rev-vdW-DF2 gives the tantalum niobium oxide TaNbO4 (Pmmm, no. 47) a near-Fermi-level density of states (DOS, window half-width ≈ 0.4 eV) of 0.415 states/eV per atom.
DFT-PBEsol predicts that the strontium ruthenium sulfide Sr3Ru2S7 (C2/m, no. 12) (at 1 GPa) has a near-Fermi-level density of states (DOS, window half-width ≈ 0.4 eV) of 0.516 states/eV per atom.
DFT-PBEsol predicts that the indium copper oxide In3Cu5O4 (Pm, no. 6) has a near-Fermi-level density of states (DOS, window half-width ≈ 0.4 eV) of 0.122 states/eV per atom.
DFT-PBEsol gives the iron carbide Fe3C (Pnma, no. 62) ((001) biaxial strain, ε = -2.4%) a near-Fermi-level density of states (DOS, window half-width ≈ 0.4 eV) of 1.030 states/eV per atom, a degree of spin polarisation around EF of -1.88 %, a highest spin moment of any atom of 1.691 μB and a half-trace of the in-plane stress tensor (compression negative) of -9.115 GPa.
rSCAN gives Fe4C (Pm-3m) (no spin) a near-Fermi-level density of states (DOS, window half-width ≈ 0.4 eV) of 1.810 states/eV per atom.
DFT-PBEsol predicts that the tungsten sulfide WS3 (P6/mmm, no. 191) (at 3 GPa) has a near-Fermi-level density of states (DOS, window half-width ≈ 0.4 eV) of 0.524 states/eV per atom.
DFT-PBEsol predicts that Hg-1223 (HgBa2Ca2Cu3O8) (remark: doubtful) has a near-Fermi-level density of states (DOS, window half-width ≈ 0.4 eV) of 0.150 states/eV per atom.
DFT-PBEsol predicts that Hf4AlN3 (P63/mmc) has a near-Fermi-level density of states (DOS, window half-width ≈ 0.4 eV) of 0.231 states/eV per atom.
AM05 predicts that the tungsten titanium iridium oxide W2TiIrO8 (Cmm2, no. 35) has a near-Fermi-level density of states (DOS, window half-width ≈ 0.4 eV) of 0.353 states/eV per atom.
DFT-r2SCAN gives Al2 B3 N6 Y1 (P-6m2, no. 187) a near-Fermi-level density of states (DOS, window half-width ≈ 0.4 eV) of 0.171 states/eV per atom.
DFT-r2SCAN gives Al4ZrC4 (P-3m1) (+2% uniaxial strain along [1-100], other dimensions held) a near-Fermi-level density of states (DOS, window half-width ≈ 0.4 eV) of 0.104 states/eV per atom, a strain energy of 5.210 meV atom⁻¹ and a stress along the uniaxial loading direction (positive for tension) of 7.044 GPa.
DFT-PBE predicts that the iridium vanadium niobium oxide IrV2NbO8 (C2/m, no. 12) has a near-Fermi-level density of states (DOS, window half-width ≈ 0.4 eV) of 0.387 states/eV per atom, a degree of spin polarisation around EF of 80.32 % and a highest spin moment of any atom of 1.010 μB.
r2SCAN+rVV10 predicts that C2 Si5 (R3m, no. 160) has a near-Fermi-level density of states (DOS, window half-width ≈ 0.4 eV) of 0.216 states/eV per atom.
PBE+D3(BJ) gives the vanadium tungsten molybdenum sulfide V2WMoS8 (Pmm2, no. 25) ((010) in-plane biaxial strain of +3%, no out-of-plane cell relaxation) (remark: doubtful) a near-Fermi-level density of states (DOS, window half-width ≈ 0.4 eV) of 0.457 states/eV per atom.
DFT-PBEsol predicts that Ag1 Al1 O12 Sb4 (P2/m, no. 10) has a near-Fermi-level density of states (DOS, window half-width ≈ 0.4 eV) of 0.066 states/eV per atom.
vdW-DF-cx predicts that the hafnium tin nitride Hf5SnN6 (C2/m, no. 12) ((010) in-plane biaxial strain of +2.4%, no out-of-plane cell relaxation) has a near-Fermi-level density of states (DOS, window half-width ≈ 0.4 eV) of 0.285 states/eV per atom.